Calculated properties

InNbC2 (P63mc), -1.2% biaxial strain in the (11-20) plane
functional: DFT (PBEsol)
strain normal to the (11-20) plane: 1.199 %

TlInP2 (R3m), -1% biaxial strain in the (11-20) plane
functional: DFT (PBE)
strain normal to the (11-20) plane: 0.680 %

EuCdZnP2 (P3m1), -1.5% biaxial strain in the (11-20) plane
functional: DFT (PBEsol)
strain normal to the (11-20) plane: 1.078 %

ordered Si0.5Ge0.5 (R3m), biaxial ε∥ = -3%, (11-20) plane
functional: DFT (PBEsol)
strain normal to the (11-20) plane: 1.836 %

Na2ZrWS4 (P-6m2), +0.5% biaxial strain in the (11-20) plane
functional: DFT (PBE)
strain normal to the (11-20) plane: -0.603 %

LaFeNi4 (P-6m2), +2.4% biaxial strain in the (11-20) plane
functional: DFT (PBEsol)
strain normal to the (11-20) plane: -2.232 %

CdZn5S5Se (P3m1), +1% biaxial strain in the (11-20) plane
functional: DFT (PBE)
strain normal to the (11-20) plane: -0.800 %

ordered In0.375Ga0.625Te0.375Se0.625 (P3m1), biaxial ε∥ = +0.8%, (11-20) plane
functional: PBE+D3(BJ)
strain normal to the (11-20) plane: -0.398 %

Ga5As3Sb2 (R3m), +3.6% biaxial strain in the (11-20) plane
functional: DFT (PBEsol)
strain normal to the (11-20) plane: -1.969 %

Sn2GeTe3 (P-3m1), biaxial ε∥ = -1%, (11-20) plane
functional: DFT (PBEsol)
strain normal to the (11-20) plane: 0.789 %

MnSe (P63/mmc), biaxial ε∥ = +1.2%, (11-20) plane
functional: DFT (PBEsol)
remark: not the ground state
strain normal to the (11-20) plane: -0.690 %

greenockite (CdS), biaxial ε∥ = +1.2%, (11-20) plane
functional: DFT (PBEsol)
strain normal to the (11-20) plane: -1.326 %

Ti2MoAlC2 (P63mc), -3% biaxial strain in the (11-20) plane
functional: DFT (r2SCAN)
strain normal to the (11-20) plane: 1.770 %

PbSnSTe (R3m), biaxial ε∥ = +2.4%, (11-20) plane
functional: DFT (PBE)
strain normal to the (11-20) plane: -1.576 %

β-NaS (P63/mmc), -1.5% biaxial strain in the (11-20) plane
functional: DFT (PBEsol)
strain normal to the (11-20) plane: 0.989 %

FeBC (P63mc), biaxial ε∥ = +1%, (11-20) plane
functional: DFT (PBE)
strain normal to the (11-20) plane: -0.266 %